Calculated properties

Q: What does r2SCAN give for Cu at the Σ5 (310)[001] symmetric tilt grain boundary in bcc Ta (substituting for Ta 1.0 Å from the boundary plane, one solute atom per 1.04 nm²) (remark: this method missed its lab check)?
A: The impurity segregation energy with respect to the substitutional position in bulk Ta (negative = attractive) is -0.43 eV.